CrTi2Te4 in C2/m, (110) surface, 3.6 Å film by HSE06 hybrid DFT → total magnetic moment per atom 0.9 μB/atom